According to MS-B86bl, Au3Al2 [Pnma] (remark: doubtful) has a density of electronic states g(E) within roughly 0.4 eV on either side of the Fermi level of 0.220 states/eV per atom.
According to PBEsol, a Sm_Y center in Y2C3N6 [C2/m] (sublattice concentration 1/6) has an a-axis lattice constant of 14.20 Å, a unit-cell parameter b of 3.767 Å, a length of lattice vector c of 5.225 Å, a ⟨d⟩ from the doped site to its 7 NNs of 2.472 Å and a relative variation of the volume per atom of 1.275 %.
According to PBEsol, a (001) slab of TiTa2W4 [C2/m] (7.1 Å thick film) has a surface energy σ of 3.8 J/m².
At the r2SCAN level, a neutral Vac_La center (15-fold site) in La3GaO [C2/m] (simulation box of 30 atoms) shows a density of electronic states g(E) within roughly 0.4 eV on either side of the Fermi level of 0.840 states/eV per atom.
At the optB86b-vdW level, a neutral Zn_Au center (site 5 of 5) in Au12AgZn3 [P4/mmm] (simulation box of 32 atoms) shows a density of electronic states g(E) within roughly 0.4 eV on either side of the Fermi level of 0.299 states/eV per atom.
According to PET-OMat-S (machine-learned potential), a neutral B_i center in NiAgCu6 [Pm] (supercell size: 32 atoms, reference: pure elements) has a defect formation enthalpy ΔH_f of 0.8 eV.
According to B3LYP, Mg2ZrTiO6 [R3] has a computed band gap of 5.4 eV.
According to PBEsol, a (010) slab of Ir5Pt [Cmmm] (17.3 Å thick film) has a surface energy σ of 3.5 J/m².